| compound | space group | case | functional | result |
|---|---|---|---|---|
| SnPbO2 | P4mm | - | DFT-LDA | atomic volume 17.6 Å^3/atom |
| BiSbS3 | Cm | sheet, 1 layer | HSE06@PBE | computed min. direct gap 2.042 eV |
| Li2GeTeO6 | R3 | neutral Ge vacancy, 40-atom cell | DFT (PBE) | cell spin magnetic moment 4 μB; maximum atom-resolved spin moment 0.447 μB |
| CaZn3O4(010) | Amm2 | 3.9 Å thick film | WC | E_vac − E_F 5.27 eV |